Simulation summary

BiRhTe (Pca21), temperature: 300 by Boltzmann equation in r2SCAN+rVV10 => mean width of the phonons, as a share of their frequency, in r2SCAN with dispersion forces at 300 K 0.4 %
In₄HgTe₃ (P2/c) by Boltzmann equation in r2SCAN+rVV10 => mean width of the phonons, as a share of their frequency, in r2SCAN with dispersion forces at 300 K 7.5 %
AgHg2InSe4 (I-42m), temperature: 300 by Boltzmann equation in r2SCAN+rVV10 => mean width of the phonons, as a share of their frequency, in r2SCAN with dispersion forces at 300 K 9.7 %
Ho3GaTe2 (C2/m), temperature: 300 by Boltzmann equation in r2SCAN+rVV10 => mean width of the phonons, as a share of their frequency, in r2SCAN with dispersion forces at 300 K 0.6 %, share of the lattice thermal conductivity that is tunnelling between modes at 300 K by the Boltzmann equation in r2SCAN 3.05 %